Simulation summary

## NaC2N3 [Pnma], on the lattice of AgC2N3
r²SCAN results
electron band mass: 1.38 m₀